Simulation summary

transition-state theory on optB88-vdW//r2SCAN+rVV10 (no better than guessing on published processes) predicts that the initial uptake of tetrakis(tert-butoxo)hafnium with no inhibitor on bare Cu(111) versus amorphous Si2N2O with 1.7 NH2, 3.4 OH and 3.4 NH per nm² (precursor at 10 Pa) (remark: r2SCAN+rVV10 missed its lab check on sticking probabilities; first steps on ideal surfaces, not a film's selectivity; one patch of a glass that a learned potential made; the limits are for a further step that takes 1 s or no time; the slab has a lower form; this approach missed its lab check on selectivity) has a lower bound on the base-10 logarithm of the uptake rate on Cu(111) relative to Si2N2O at 250 °C of -4.0, a lower bound on the base-10 logarithm of the uptake rate on Cu(111) relative to Si2N2O at 350 °C of -6.3, an upper bound on log10 of the uptake-rate ratio, Cu(111) to Si2N2O, at 250 °C of -1.0 and an upper bound on log10 of the uptake-rate ratio, Cu(111) to Si2N2O, at 350 °C of -1.9.